At the optB88-vdW//rev-vdW-DF2 level, the elementary step MoO$_{2}$Cl$_{2}$* + Si* ⟶ MoO$_{2}$Cl* + SiCl* on Si-precovered Mo(110) at 16.9 Si per nm² (1.12 nm² cell) (remark: this method puts whole depositions too far uphill; the surface itself rearranges; the layer rearranges into a higher form than its reference, and a lower one may exist; a ligand has nearly left the adsorbed molecule) shows a surface reaction energy ΔE, each adsorbate in its own cell of -0.86 eV. At the RPBE//rev-vdW-DF2 level, cyclo[CCHCHCHCH](ads) → CHCHCHCHC(ads) on Ru(0001) (remark: not checked against measurements) shows a surface reaction energy ΔE, each adsorbate in its own cell of -0.83 eV.